With one-shot HSE06 on r2SCAN+rVV10 orbitals and geometries, we obtain for a polar o-phase (Pca21) HfO₂ (101) film with 12 layers of metal ions and vacuum on both sides (c-axis polarization, per 36 Å² cell: 1 extra OH⁻ on the positive side, 1 extra H⁺ on the negative side) (remark: not checked against measurements; the bare film is only metastable) an energy change from the bare film (per pair of charges put on the faces, taking up H2O, negative if favorable) of -3.622 eV.
Calculations on a polar o-phase (Pca21) Hf₀.₅Zr₀.₅O₂ (011) film with 8 layers of metal ions and vacuum on both sides (spontaneous polarization along c, Hf/Zr/Hf/Zr plane sequence, 2 H₂O/37 Å² adsorbed on each face, 1 H⁺/37 Å² shifted from the + face to the − face) with r2SCAN on r2SCAN+rVV10 geometries (remark: not checked against measurements; the bare film is only metastable) yield an energy change from the bare film (per cell, taking up H2O, negative if favorable) of -7.010 eV.